First-principles data

Ni3P (space group I-4) by PET-OMATPES (a learned potential that was trained on r2SCAN), at its own relaxed structure and not DFT's => formation energy -0.4 eV per atom [observed: formation enthalpy -220.1 kJ/mol, or -0.5703 eV/atom (tetragonal, 298 K)]
zero-dimensional perovskite Cs4PbBr6 by PBE0 => formation energy -1.7 eV per atom
Ag2GeS3 (space group Cmc2_1) by r2SCAN+D3 => formation energy -0.3 eV per atom [observed: formation enthalpy -198 kJ/mol (298 K, EMF)]
spinel CdIn2S4 by DFT-HSE06 => formation energy -0.7 eV per atom
PrB6 (space group Pm-3m) by RPBE => formation energy -0.5 eV per atom
CoBr2 (space group P-3m1) by DFT-r2SCAN => formation energy -0.7 eV per atom [observed: formation enthalpy -55 kcal/mol (298 K)]
Ca12Al14O33 (space group I-4) by rVV10 => formation energy -3.2 eV per atom [observed: Ca12Al14O33 (I-43d): formation enthalpy -19414 kJ/mol (298 K)]
spinel Na2MoO4 by vdW-DF3-opt2 => formation energy -2.2 eV per atom [observed: formation enthalpy -368 kcal/mol (298 K)]
rock salt ThS by r2SCAN+rVV10, corrected for spin-orbit coupling => formation energy -2.1 eV per atom [observed: formation enthalpy -94.5 kcal/mol (single crystal, 298 K)]
K2Hg(CN)4 (space group Fd-3m) by optB88-vdW => formation energy 0.0 eV per atom [observed: formation enthalpy -32.2 kJ/mol]
CuV2S4 (space group Fd-3m) by optB86b-vdW => formation energy -0.8 eV per atom
GdMnO3 (space group Pnma) by r2SCAN+D3 => formation energy -3.0 eV per atom
C14 HfAl2 by MS2 => formation energy -0.5 eV per atom
fergusonite LaNbO4 (space group C2/c) by DFT-r2SCAN => formation energy -3.4 eV per atom
CaWO4 (space group I41/a) by vdW-DF-cx => formation energy -2.8 eV per atom [observed: formation enthalpy -2.837 eV/atom (298 K)]
Fe2BP3O12 (space group P63/m) by MS2 => formation energy -2.1 eV per atom